First-principles data

Within r2SCAN, with a core hole, trigonal Cl<sub>2</sub>Ge<sub>3</sub>In<sub>2</sub>Se<sub>2</sub> [#164] (element: Ge) is found to have a mean Ge 3d5/2 binding energy with a core hole of 29.72 eV and a range of the Ge 3d5/2 binding energies over the sites of 2.72 eV.
Within r2SCAN, with a core hole, trigonal F<sub>2</sub>GeI<sub>4</sub>In [#143] (element: Ge) is found to have a mean Ge 3d5/2 binding energy with a core hole of 30.95 eV and a range of the Ge 3d5/2 binding energies over the sites of 1.40 eV.